Within r2SCAN meta-GGA, the (211) facet of CaCu2Se4Sn (I-4, No. 82) (remark: may be polar) is found to have a specific surface energy of 0.4 J/m².
magnesium orthovanadate (Mg3V2O8) (Cmce, No. 64) was studied in r2SCAN meta-GGA, where its D_calc equals 3.52 g/cm³, its E_hull (compound itself excluded from the hull) equals -28 meV per atom and its energy of cohesion equals 5.70 eV atom⁻¹. Experiment gives it a density of 3.473 g/cm³ (orthorhombic, calculated from X-ray cell).
Ba24Bi15NbO64 (R3m) was studied in r2SCAN meta-GGA, where its average volume per atom equals 19 A^3/atom.
Al31Ba16BiO64 (P1, No. 1) was studied in HSE06 hybrid DFT, where its calculated band gap with SOC equals 4.63 eV.
Ce2Nd2O7 (Fd-3m, No. 227) was studied in r2SCAN meta-GGA, where its formation energy per atom equals -3.6 eV atom⁻¹.
As4Rb2Zn5 (Cmcm, No. 63) was studied in r2SCAN meta-GGA, where its net magnetization equals 0.0 μB per atom.
Within r2SCAN+U, the (001) facet of CoLi2O8W2 (P-1, No. 2) is found to have a H2O adsorption energy at a metal or metalloid cation site of -0.85 eV, a CO adsorption energy at a metal or metalloid cation site of -0.31 eV and a cation-site adsorption energy of CO relative to that of H2O of 0.54 eV.
Within DD-RSH-CAM, Al17N3O21 (P1, No. 1) is found to have a calculated VBM–CBM gap of 7.5 eV.
As4Cu6S12Zn3 (P1, No. 1) was studied in r2SCAN meta-GGA, where its net magnetization equals 0.0 μB per atom.
Within r2SCAN+rVV10, AgBaLaSe3 (Cmcm, No. 63) is found to have a formation energy of the most stable exchange antisite pair of 1.18 eV.
Within G0W0 with spin-orbit coupling, RhSSn (P21/c, No. 14) is found to have a calculated VBM–CBM gap of 0.6 eV.
Within r2SCAN+U, K2O17Ti8 (C2/m, No. 12) is found to have a bulk elastic modulus of 106 GPa.
Within r2SCAN+rVV10, the (102) facet of CuRuSc2 (P4/mmm, No. 123) is found to have an E_vac − E_F of 3.9 eV.
Within r2SCAN meta-GGA, HfLiSe2 (P-3m1, No. 164) is found to have a formation energy per atom of -1.5 eV atom⁻¹.
CuLiTe (F-43m, No. 216) was studied in r2SCANh, where its average volume per atom equals 19 A^3/atom.
Within RPBE, the (100) surface of A15 Zr3Sn (Pm-3n) is found to have an adsorption energy of intact CO2 (RPBE) of -2.23 eV.